Calculated properties

Q: What does DFT (PBEsol) give for ScNaSnS<sub>4</sub> (Imma)?
A: The E<sub>f</sub> is -1.14 eV atom⁻¹.

Task: estimate the MS-B86bl result for Ni<sub>3</sub>Cu (Pmmn) (remark: doubtful: it includes the strain energy of another functional's geometry).
Answer: E<sub>f</sub> 0.06 eV atom⁻¹

Q: What does DFT (r2SCAN) give for LaAlSe<sub>3</sub> (Pm-3m)?
A: The E<sub>f</sub> is -1.34 eV atom⁻¹.

Task: estimate the DFT (r2SCAN) result for Sr2CoNbO6 (Fm-3m).
Answer: E<sub>f</sub> -2.81 eV atom⁻¹

Q: What does DFT (PBEsol) give for TiZr<sub>3</sub>S<sub>6</sub>Se<sub>2</sub> (R-3m)?
A: The E<sub>f</sub> is -1.44 eV atom⁻¹.

Task: estimate the DFT (r2SCAN) result for Al<sub>7</sub>AsSb<sub>6</sub> (I-4m2).
Answer: E<sub>f</sub> -0.30 eV atom⁻¹

Task: estimate the DFT (PBEsol) result for Ca<sub>4</sub>Ir<sub>4</sub>Si<sub>3</sub>Ge (R3).
Answer: E<sub>f</sub> -0.64 eV atom⁻¹

Task: estimate the PET-OMat-S (machine-learned potential) result for Lu8AsP3Sb4 (I4/mmm).
Answer: E<sub>f</sub> -1.17 eV atom⁻¹

Task: estimate the SevenNet-0 (machine-learned potential) result for EuAgTeF (P4/nmm).
Answer: E<sub>f</sub> -1.91 eV atom⁻¹

Q: What does vdW-DF-C09 give for Pt<sub>2</sub>NiPdGe<sub>2</sub> (P-4m2) (remark: doubtful: it includes the strain energy of another functional's geometry)?
A: The E<sub>f</sub> is -0.31 eV atom⁻¹.

Task: estimate the PBEsol+D3 result for Rb2CdPb (Cmcm) (remark: doubtful: it includes the strain energy of another functional's geometry).
Answer: E<sub>f</sub> -0.14 eV atom⁻¹

Task: estimate the DFT (r2SCAN) result for LaCuF<sub>6</sub> (R-3m).
Answer: E<sub>f</sub> -3.06 eV atom⁻¹

Q: What does DFT (r2SCAN) give for Gd2Ni2In (P4/mbm)?
A: The E<sub>f</sub> is -0.45 eV atom⁻¹.

Q: What does DFT (PBEsol) give for Pu<sub>2</sub>Pt<sub>2</sub>Ge (P4/mbm) (remark: not the ground state)?
A: The E<sub>f</sub> is -0.79 eV atom⁻¹.

Q: What does r2SCAN+D3(BJ) give for WMoSe4 (Amm2)?
A: The E<sub>f</sub> is -0.68 eV atom⁻¹.

Q: What does PBEsol+D3 give for Cs<sub>2</sub>PbF<sub>2</sub>Br<sub>4</sub> (I4/mmm)?
A: The E<sub>f</sub> is -1.88 eV atom⁻¹.